| crystal | symmetry | case | method | remark | result |
|---|---|---|---|---|---|
| HgBeSe2 | I-42d | - | DFT-r2SCAN | signs depend on the cell's orientation | EO coefficient r63 -11.6 pm/V; EO coefficient r41 -5.20 pm/V |
| Pb2SiO4 | P-1 | electrons | HSE06 + spin-orbit coupling | - | thermoelectric power at 300 K and a carrier density of 1e+18 cm⁻³ -571 uV/K; thermoelectric power at 300 K and a carrier density of 1e+19 cm⁻³ -376 uV/K; thermoelectric power at 300 K and a carrier density of 1e+20 cm⁻³ -204 uV/K; thermoelectric power at 300 K and a carrier density of 1e+21 cm⁻³ -58 uV/K |
| fergusonite praseodymium niobate | - | positive charge carriers (holes) | r²SCAN + spin-orbit coupling | - | maximum S²σ/τ at 300 K 14 ×10¹⁰ W/(m K² s); maximum S²σ/τ at 600 K 26 ×10¹⁰ W/(m K² s); maximum S²σ/τ at 900 K 31 ×10¹⁰ W/(m K² s) |
| Ag5(AsO4)F2 | Amm2 | holes | HSE06 + spin-orbit coupling | - | thermoelectric power at 300 K and a carrier density of 1e+18 cm⁻³ 675 uV/K; thermoelectric power at 300 K and a carrier density of 1e+19 cm⁻³ 477 uV/K; thermoelectric power at 300 K and a carrier density of 1e+20 cm⁻³ 279 uV/K; thermoelectric power at 300 K and a carrier density of 1e+21 cm⁻³ 92 uV/K |